Computed values

Within an optimally tuned hybrid (PBE-based, with a spin-orbit correction), scandium tantalate (ScTaO4) (P2_1/c, #14) is found to have a calculated difference between the minimum direct gap and the fundamental gap with the optimally tuned hybrid functional of 0.00 eV.
Within Boltzmann transport in two models of scattering (r2SCAN's bands fitted to HSE06's, with spin-orbit coupling), Pd5As2Se8 (C2/c, #15) (temperature: 600, bands: hse06, doping: 19) is found to have a two-signed thermopower at 600 K of 220 μV K⁻¹.
Within r2SCAN+rVV10, CdZn3Sb2Te3 (P222_1, #17) is found to have a K_0 of 46 GPa.
Within r2SCAN+rVV10, CuAl3O2N2 (P-3m1, #164) is found to have a magnetic moment per atom of 0.00 μB/atom.
Bi10SiF6 (P-1, #2) was studied in r²SCAN, where its volume equals 25.7 Å³ per atom.
Within r²SCAN, zinc metaborate (ZnB2O4) (I-4, #82) is found to have a magnetic moment per atom of 0.00 μB/atom.
α-quartz germania (P3_121, #152) was studied in B3LYP, where its magnetic moment per atom equals 0.00 μB/atom.
Within r²SCAN, HfMnB4(221) (Cmmm, #65) is found to have a work function Φ of 4.44 eV.
Ca3InO4 (Pm-3m, #221) was studied in r²SCAN, where its ΔH_f equals -2.67 eV atom⁻¹.
Within Boltzmann equation in PET-MAD, on a structure that the potential relaxed and DFT didn't, ZnNiPt2O6 (Cmmm, #65) (temperature: 300) is found to have a Tr(κ_L)/3 at 300 K (BTE, ML interatomic potential) of 22.27 W/(m K), a MLIP-BTE lattice thermal conductivity κ_L in the best-conducting direction at 300 K of 35.43 W/(m K), a κ_L along the lowest-κ direction at 300 K (MLIP, BTE) of 11.25 W/(m K), a κ_L anisotropy (max/min) at 300 K from the phonon BTE with an ML potential of 3.15, a κ_L,avg (300 K, isotopically pure, BTE, MLIP) of 22.73 W/(m K) and a MLIP-BTE average phonon linewidth normalized by frequency at 300 K of 1.55 %.
Within r²SCAN, CsHf3SnBi4 (P6/mmm) is found to have a volume of 34.0 Å³ per atom.
Within r²SCAN, Zn2AsI (Pna2_1, #33) is found to have a volume of 27.3 Å³ per atom.
NiPtS2Br2(0001) (P-3m1, #164) was studied in r2SCAN+rVV10, where its ionisation energy equals 5.69 eV.
Be12Sn2O15 (P3m1, #156) was studied in HSE, where its calculated band gap equals 4.26 eV.
Within r2SCAN+rVV10, CuIn3Se5 (P1, #1) is found to have a magnetic moment per atom of 0.00 μB/atom.
Within GW (G0W0 from r2SCAN), ZnAlON (Pca21) (start: r²SCAN) is found to have a calculated band gap of 4.38 eV.
Within Boltzmann equation in PET-MAD, on a structure that the potential relaxed and DFT didn't, Pt2SeS (P-4m2, #115) (temperature: 300) is found to have a Tr(κ_L)/3 at 300 K (BTE, ML interatomic potential) of 46.94 W/(m K), a MLIP-BTE lattice thermal conductivity κ_L in the best-conducting direction at 300 K of 50.82 W/(m K), a κ_L along the lowest-κ direction at 300 K (MLIP, BTE) of 39.20 W/(m K), a κ_L anisotropy (max/min) at 300 K from the phonon BTE with an ML potential of 1.30, a κ_L,avg (300 K, isotopically pure, BTE, MLIP) of 47.97 W/(m K) and a MLIP-BTE average phonon linewidth normalized by frequency at 300 K of 0.31 %.
AgCu3O2 (I4_132, #214) (temperature: 600, bands: hse06, carriers: holes, doping: 19) was studied in perturbation theory (r2SCAN+U), where its ion-clamped dielectric constant passed to AMSET equals 6.6.
Within GGA-PBEsol, SrRh4B4 (Cmmm) is found to have a volume of 13.5 Å³ per atom.
PtAuTe4 (P2/m, #10) was studied in r2SCAN+rVV10, where its volume equals 25.8 Å³ per atom.
Pb5TeS4(001) (I4/m, #87) was studied in r²SCAN, where its surface energy per unit area equals 0.17 J m-2.
Within r²SCAN, K4LiAlO4 (Pbca, #61) is found to have a K_0 of 34 GPa.
sodium aluminum fluoride (Na3AlF6) (R-3, #148) was studied in r²SCAN, where its ΔH_f equals -3.39 eV atom⁻¹. As measured, Na3AlF6 (II) has a formation enthalpy of -3309.5 kJ/mol.
ZnAl10O16 (R3m) was studied in r²SCAN, where its calculated density equals 3.93 g/cm^3, its E_compound − E_competing phases equals 29 meV atom⁻¹ and its cohesive energy E_c equals 6.24 eV atom⁻¹.
Ag2GaAlTe4 (I-42m, #121) was studied in r²SCAN, where its rigidity modulus equals 17 GPa and its tensile modulus equals 45 GPa.
Within HSE, In6WO12 (R-3, #148) (temperature: 300) is found to have a maximum directional lattice thermal conductivity κ_lat at T = 300 K (BTE with HSE06 force constants) of 3.46 W/(m K), a Tr(κ_L)/3 of the isotope-pure crystal at 300 K from the phonon Boltzmann equation with HSE06 of 3.07 W/(m K), a τ_4ph⁻¹/τ_tot⁻¹ for heat-carrying phonons at T = 300 K (HSE06, Boltzmann equation) of 6.7 %, a Λ at κ_cum/κ_L = 0.5 (HSE06 phonon BTE, 300 K) of 29.5 nm, a lattice contribution to the a-axis thermal conductivity at 300 K (HSE06 + BTE) of 2.88 W/(m K) and a lattice thermal conductivity along the b axis at 300 K from the Boltzmann transport equation with HSE06 of 2.88 W/(m K).
Na3Te2I (P6_3/mmc, #194) was studied in Meep, on r2SCAN+rVV10 with the gap of HSE06, where its 193 nm extinction ratio as a wire-grid polarizer equals 33.6 dB and its wire grid polarizer transmission (193 nm) equals 26 %.
Within HSE06 with spin-orbit coupling, Rb3KSr3Bi(CO3)4SF3 (Pmm2, #25) is found to have a HSE06 band gap including spin-orbit coupling of 0.71 eV, a HSE06 spin splitting at the valence band maximum of 316 meV, a coefficient of the k-linear term in the valence-band-edge spin splitting calculated with HSE06 of 4.04 eV Å, a Rashba contribution to the spin texture at the valence band edge (HSE06) of 63 %, a HSE06 share of the spin texture along one axis near the VBM of 98 % and an overall proportion of VBM spin polarization along one axis from HSE06 of 98 %.
Ag2CdSiTe4 (I-42m, #121) was studied in r2SCAN+rVV10, where its volume equals 31.0 Å³ per atom.
Within r2SCANh, CuO (P-1) is found to have an E_g (r2SCANh) of 2.33 eV.
Within r²SCAN, SiBCP(01-18) (R3m, #160) (remark: may be polar) is found to have a surface energy per unit area of 2.20 J m-2.
Within r2SCAN+rVV10, CdTe2 (Pa-3) is found to have a calculated density of 6.62 g/cm^3, an E_compound − E_competing phases of 39 meV atom⁻¹ and a cohesive energy E_c of 2.42 eV atom⁻¹.